DFT results

At the harmonic transition-state theory on rev-vdW-DF2 level, the reaction Si2H6* → 2 SiH3* on Rh(111) precovered with 9.9 Si per nm² (1.01 nm² cell) (remark: this method missed its lab check on clean surfaces' barriers) shows a log10 of the forward rate constant in s⁻¹ (200 °C) of 6.1, a log10 of the forward rate constant in s⁻¹ (300 °C) of 7.0, a log10 of the forward rate constant in s⁻¹ (400 °C) of 7.6, a log10 of the backward rate constant in s⁻¹ (300 °C, per site at unit coverages) of -3.6 and a log10 of the reaction probability per collision from the gas (300 °C) of -5.0.

At the harmonic transition-state theory on optB88-vdW//rev-vdW-DF2 level, the reaction Al(acac)* → Al* + acac* on Ir(111) (acac: acetylacetonate) (remark: the same calculation in rev-vdW-DF2 missed its lab check on barriers; DFT didn't follow the whole path) shows a log10 of the forward rate constant in s⁻¹ (200 °C) of -11.0, a log10 of the forward rate constant in s⁻¹ (300 °C) of -7.2, a log10 of the forward rate constant in s⁻¹ (400 °C) of -4.4 and a log10 of the backward rate constant in s⁻¹ (300 °C, per site at unit coverages) of 8.9.

At the harmonic transition-state theory on rev-vdW-DF2 level, BH2N(C(CH3)(NCH3))(CH3)* → Me-amd* + BH2* on the Ru(10-15) surface (Me-amd: N,N'-dimethylacetamidinate) (remark: this method missed its lab check on barriers) shows a log10 of the forward rate constant in s⁻¹ (200 °C) of 5.2, a log10 of the forward rate constant in s⁻¹ (300 °C) of 6.8, a log10 of the forward rate constant in s⁻¹ (400 °C) of 7.8, a log10 of the backward rate constant in s⁻¹ (300 °C, per site at unit coverages) of 2.4 and a log10 of the reaction probability per collision from the gas (300 °C) of 0.0.

At the harmonic transition-state theory on RPBE//rev-vdW-DF2 level, the surface reaction MoOF4_ads → MoF4_ads + O_ads on Mo(110) with 8.0 × 10¹⁴ cm⁻² of preadsorbed O (lateral cell area: 1.12 nm²) (remark: the layer rearranges into a higher form than its reference, and a lower one may exist) shows a log10 of the forward rate constant in s⁻¹ (200 °C) of 12.5, a log10 of the forward rate constant in s⁻¹ (300 °C) of 12.6, a log10 of the forward rate constant in s⁻¹ (400 °C) of 12.6, a log10 of the backward rate constant in s⁻¹ (300 °C, per site at unit coverages) of 6.6 and a log10 of the reaction probability per collision from the gas (300 °C, if the layer doesn't block it) of -1.9.

According to harmonic transition-state theory on RPBE//rev-vdW-DF2, the reaction CNH2* → NH2* + C* on Si-terminated hexagonal MoSi2(10-11) has a log10 of the forward rate constant in s⁻¹ (200 °C) of -2.4, a log10 of the forward rate constant in s⁻¹ (300 °C) of 0.2, a log10 of the forward rate constant in s⁻¹ (400 °C) of 2.0 and a log10 of the backward rate constant in s⁻¹ (300 °C, per site at unit coverages) of -6.4.

At the harmonic transition-state theory on optB88-vdW//rev-vdW-DF2 level, the reaction Cu(hfac)(vtms)* → Cu(vtms)* + hfac* on Al-terminated θ-CuAl2(001) precovered with 15.9 Al per nm² (1.83 nm² cell, hfac: hexafluoroacetylacetonate, vtms: vinyltrimethylsilane, SiC5H12) (remark: the same calculation in rev-vdW-DF2 missed its lab check on clean surfaces' barriers; the surface itself rearranges; a bond is so stretched that an adsorbate may be little more than its pieces; an adsorbed state may be short-lived; it may split as it lands; the saddle has no imaginary mode on a rigid slab; may be too fast, as any rise to the separated fragments isn't counted) shows a log10 of the forward rate constant in s⁻¹ (200 °C) of 11.8, a log10 of the forward rate constant in s⁻¹ (300 °C) of 11.9 and a log10 of the forward rate constant in s⁻¹ (400 °C) of 12.0.

At the harmonic transition-state theory on RPBE//rev-vdW-DF2 level, the reaction CNH2* → CNH* + H* on Mo/N-terminated β-Mo2N(001) shows a log10 of the forward rate constant in s⁻¹ (200 °C) of 1.4, a log10 of the forward rate constant in s⁻¹ (300 °C) of 3.6 and a log10 of the forward rate constant in s⁻¹ (400 °C) of 5.0.

According to harmonic transition-state theory on rev-vdW-DF2, the reaction TiCl3* → TiCl2* + Cl* on Si-terminated C54-TiSi2(111) precovered with 13.2 Si per nm² (1.36 nm² cell) (remark: this method missed its lab check on clean surfaces' barriers; the search may have missed a lower arrangement of the layer) has a log10 of the forward rate constant in s⁻¹ (200 °C) of 4.3, a log10 of the forward rate constant in s⁻¹ (300 °C) of 5.6 and a log10 of the forward rate constant in s⁻¹ (400 °C) of 6.6.